{"formula": "RbTl4Cl5", "sg": "P4/m", "xc": "r2SCAN+rVV10", "net moment [μB/atom]": 0.00}